Computed values

Sc3RuCoAl2Ga2 (space group Pm) by r2SCAN+rVV10 → density of states within about 0.4 eV of the Fermi level 0.519 states/eV per atom